According to r2SCAN, Sr2LaRuO6 (space group P21/c) has a shear modulus G of 52.4 GPa, an E of 139 GPa, a ν of 0.33, a D_calc of 5.79 g/cc, a K of 134 GPa and an A^U of 0.67.
According to r2SCAN, trigonal Ca3Ni2Zn2As4 (space group P-3m1) has a shear modulus G of 40.8 GPa, an E of 103 GPa, a ν of 0.27, a D_calc of 5.07 g/cc, a K of 72.1 GPa and an A^U of 0.29.
According to r2SCAN, trigonal Y2Mg3Ag4 (space group P-3m1) has a shear modulus G of 14.8 GPa, an E of 41.3 GPa, a ν of 0.39, a D_calc of 5.89 g/cc, a K of 64.0 GPa and an A^U of 5.1.
At the r2SCAN+rVV10 level, monoclinic C10H6Br6HgN2 (space group C2/m) shows a shear modulus G of 5.5 GPa, an E of 14.5 GPa, a ν of 0.33, a D_calc of 3.47 g/cc, a K of 14.0 GPa and an A^U of 2.6.